According to HSE06, an As atom (bonded to 1 H at 1.50 Å, 1 As at 2.48 Å, 1 Ga at 2.57 Å and 1 In at 2.66 Å; 1.4 Å into the In0.5Ga0.5As from the interface) in a stack of Al2O3 on arsenic-terminated (001) In0.5Ga0.5As (remark: one small model of the interface; the alloy is an ordered stand-in) has a net charge on As from ground-state IAO population analysis of 0.10 e.